DFT results

We ran r²SCAN on Li4AlGa3O8 in P1 (-1.2% biaxial strain in the (001) plane) and found that its longest Al bond length in the first coordination shell is 1.770 angstrom and its strain perpendicular to the (001) plane is 1.051 %.

When Sc2Mo4Al3C3 in Cmcm is calculated with GGA-PBE, the longest Al bond length in the first coordination shell is 2.811 angstrom.

We ran GGA-PBEsol on GaAl3AsSb3 in Cm (-1% biaxial strain in the (100) plane) and found that its longest Al bond length in the first coordination shell is 2.687 angstrom and its strain perpendicular to the (100) plane is 0.555 %.

We ran GGA-PBE on monoclinic Al<sub>2</sub>InN<sub>3</sub> in Cm (-1.6% biaxial strain in the (100) plane) and found that its longest Al bond length in the first coordination shell is 1.977 angstrom and its strain perpendicular to the (100) plane is 1.248 %.

When monoclinic SnAl<sub>4</sub>O<sub>8</sub> in C2/m (+0.75% biaxial strain in the (001) plane) is calculated with GGA-PBEsol, the longest Al bond length in the first coordination shell is 2.039 angstrom and the strain perpendicular to the (001) plane is -0.454 %.

When InGaAl2O6 in Cm (+4.5% biaxial strain in the (100) plane) is calculated with GGA-PBEsol, the longest Al bond length in the first coordination shell is 1.836 angstrom and the strain perpendicular to the (100) plane is -5.361 %.

We ran GGA-PBE on orthorhombic Al<sub>3</sub>B<sub>5</sub>C in Amm2 (+3% biaxial strain in the (001) plane) and found that its longest Al bond length in the first coordination shell is 2.538 angstrom and its strain perpendicular to the (001) plane is -0.823 %.

When orthorhombic Al<sub>3</sub>Ru<sub>2</sub>Ti<sub>3</sub> in Pmm2 (-0.8% uniaxial strain along [100]) is calculated with GGA-PBE, the longest Al bond length in the first coordination shell is 3.219 angstrom and the average transverse strain is 0.306 %.